BaZnTe2O7 in Ama2, #40 (under 7.5 GPa pressure) was studied in hybrid DFT (HSE06), where its calculated band gap equals 3.82 eV.

Pb$_3$Sn$_3$S$_4$Se$_2$ in P3m1 (uniaxial [0001] strain of -1%) was studied in PET-OMat-S (machine-learned potential) (remark: without LO-TO splitting), where its top optical phonon equals 220 cm-1.

Within r2SCAN+rVV10, NbNiCuAl in P63mc is found to have an energy of formation of -0.30 eV/atom.

Ba$_3$Be$_3$AsP$_2$H$_3$ in R3 was studied in r2SCAN+D3(BJ)-ATM, where its energy of formation equals -0.83 eV/atom.

Li2InGaTe4 in I-4 (at 8 GPa) was studied in SevenNet-0+D3(BJ) (machine-learned potential) (remark: doubtful: it relaxed to a cell whose proportions differ from the given one's by over 8%; without LO-TO splitting), where its top optical phonon equals 478 cm-1.

LiTiNO in Pmmn was studied in DFT (PBEsol), where its bulk modulus equals 153 GPa.

Sn2PbS2I2 in C2/m was studied in DFT (r2SCAN), where its density equals 5.051 g/cm³, its mean distance to the nearest neighbour equals 2.823 Å, its lattice constant a equals 13.73 Å, its lattice constant b equals 4.267 Å, its lattice constant c equals 8.665 Å and its β of the conventional cell equals 98.99 °.

BaPbZr2O6 in Imm2 was studied in DFT (LDA), where its calculated smallest direct gap equals 3.466 eV.

Within hybrid DFT (HSE06), Ga$_2$NAs in P-4m2 is found to have a calculated band gap of 0.57 eV.

MgFeF$_6$ in R-3 ((0001) biaxial strain, ε = +0.8%) was studied in DFT (r2SCAN), where its lowest optical phonon at the zone centre (negative if imaginary) equals -689.1 cm⁻¹.

TiTaNbRh in F-43m was studied in hybrid DFT (HSE06), where its calculated band gap equals 0.00 eV.

Within DFT (PBEsol), K$_5$H$_4$I in Immm is found to have a volume of 27.7 Å³/atom.